Computed values

Formula & System & Functional & Remark & F binding energy (positive if bound) relative to interstitial F 5.9 Å into amorphous SiO$_{2}$, Fermi level at the VBM of Si [eV] & F dissociation energy to an interstitial site 5.9 Å into a-SiO$_{2}$, E$_{F}$ at the silicon midgap (positive if bound) [eV] & E$_{b}$ (>0 bound) vs. interstitial F at 5.9 Å in a-SiO$_{2}$, E$_{F}$ = E$_{CBM}$(Si) [eV] \\
\hline
a Si dangling bond (backed by three O) with added F near the interface of nitrided SiO2 on Si(110) & 6.1 Å into the amorphous SiO2 from interface 1 & r2SCAN & one site in one model; the site was built around H, so may be tight; a lower structure may be missing; not checked against measurements & 3.74 & 3.44 & 3.06 \\